Computed values

At the transition-state theory on HSE06-D3(BJ)//r2SCAN+rVV10 level, the reaction Ru(dmbd)(CO)3 → Ru(dmbd)(CO)2* + CO (Ru(dmbd)(CO)3 = tricarbonyl(2,3-dimethylbutadiene)ruthenium) on non-crystalline HfO$_{2}$ with an areal fluorine density of 6.7 atoms nm⁻² (surface cell area 1.19 nm², p = 10 Pa) (remark: not checked against measurements; one patch of a glass that a learned potential made; the slab has a lower form) shows an E$_{a}$ for desorption of the gaseous product (Arrhenius, 250 °C) of 0.38 eV and a log10(k$_{des}$/s⁻¹) of the gaseous product at 250 °C of 12.0.